Simulation summary

| compound | space group | case | method | remark | result |
|---|---|---|---|---|---|
| NaNd(SO4)2(010) surface | P-1 | - | the study of adsorption in HSE06+D4 (starting from r²SCAN's structures) | - | energy of adsorption of H2O from the D4-corrected HSE06 hybrid functional -1.05 eV; energy of adsorption of NH3 from the D4-corrected HSE06 hybrid functional -1.17 eV; adsorption energy of H2O relative to that of NH3 at the HSE06-D4 level 0.11 eV |
| ordered Mg0.8Zn0.2O(31-2) surface | C2/m | - | the study of adsorption in HSE06+D4 (starting from r²SCAN's structures) | - | energy of adsorption of H2O from the D4-corrected HSE06 hybrid functional -0.62 eV; energy of adsorption of NH3 from the D4-corrected HSE06 hybrid functional -0.62 eV; adsorption energy of H2O relative to that of NH3 at the HSE06-D4 level -0.01 eV |
| Mg2VO3(10-12) surface | P-3m1 | - | the study of adsorption in HSE06+D4 (starting from r²SCAN's structures) | - | energy of adsorption of H2O from the D4-corrected HSE06 hybrid functional -0.69 eV; energy of adsorption of NH3 from the D4-corrected HSE06 hybrid functional -0.84 eV; adsorption energy of H2O relative to that of NH3 at the HSE06-D4 level 0.15 eV |
| MAX-phase Ta2GaC(0001) surface | - | - | the study of adsorption in HSE06+D4 (starting from r²SCAN's structures) | on one of two sides that nearly tie | energy of adsorption of H2O from the D4-corrected HSE06 hybrid functional -0.82 eV |
| M-type lutetium tantalate(010) surface | - | - | the study of adsorption in HSE06+D4 (starting from r²SCAN's structures) | - | energy of adsorption of H2O from the D4-corrected HSE06 hybrid functional -0.99 eV |
| double perovskite strontium nickel tungstate(101) surface | I4/m | - | the study of adsorption in HSE06+D4 (starting from r²SCAN's structures) | - | energy of adsorption of H2O from the D4-corrected HSE06 hybrid functional -0.88 eV; energy of adsorption of NH3 from the D4-corrected HSE06 hybrid functional -0.91 eV; adsorption energy of H2O relative to that of NH3 at the HSE06-D4 level 0.03 eV |
| NiO | Fm-3m | (100) surface | the study of adsorption in HSE06+D4 (starting from r²SCAN's structures) | - | energy of adsorption of H2O from the D4-corrected HSE06 hybrid functional -0.61 eV; energy of adsorption of NH3 from the D4-corrected HSE06 hybrid functional -0.80 eV; adsorption energy of H2O relative to that of NH3 at the HSE06-D4 level 0.19 eV |
| SrMo2O4(AsO4)2(010) surface | P2_1/c | slab: large | the study of adsorption in HSE06+D4 (starting from r²SCAN's structures) | - | energy of adsorption of H2O from the D4-corrected HSE06 hybrid functional -0.86 eV |
| CaAgAsO4(010) surface | Cmcm | - | the study of adsorption in HSE06+D4 (starting from r²SCAN's structures) | - | energy of adsorption of H2O from the D4-corrected HSE06 hybrid functional -1.06 eV; energy of adsorption of NH3 from the D4-corrected HSE06 hybrid functional -1.00 eV; adsorption energy of H2O relative to that of NH3 at the HSE06-D4 level -0.06 eV |
| Li2V2Si5O13(010) surface | P-1 | - | the study of adsorption in HSE06+D4 (starting from r²SCAN's structures) | - | energy of adsorption of H2O from the D4-corrected HSE06 hybrid functional -0.96 eV; energy of adsorption of NH3 from the D4-corrected HSE06 hybrid functional -1.03 eV; adsorption energy of H2O relative to that of NH3 at the HSE06-D4 level 0.07 eV |
| Pb2PtO6(101) surface | Pnnm | - | the study of adsorption in HSE06+D4 (starting from r²SCAN's structures) | - | energy of adsorption of H2O from the D4-corrected HSE06 hybrid functional -1.35 eV; energy of adsorption of NH3 from the D4-corrected HSE06 hybrid functional -1.71 eV; adsorption energy of H2O relative to that of NH3 at the HSE06-D4 level 0.36 eV |
| RbCu2Sb2 | C2/m | (100) surface, slab: large | the study of adsorption in HSE06+D4 (starting from r²SCAN's structures) | - | energy of adsorption of H2O from the D4-corrected HSE06 hybrid functional -0.65 eV; energy of adsorption of NH3 from the D4-corrected HSE06 hybrid functional -0.52 eV; adsorption energy of H2O relative to that of NH3 at the HSE06-D4 level -0.126 eV |
| hexagonal FeInO3(10-10) surface | - | - | the study of adsorption in HSE06+D4 (starting from r²SCAN's structures) | - | energy of adsorption of H2O from the D4-corrected HSE06 hybrid functional -0.83 eV; energy of adsorption of NH3 from the D4-corrected HSE06 hybrid functional -1.36 eV; adsorption energy of H2O relative to that of NH3 at the HSE06-D4 level 0.53 eV |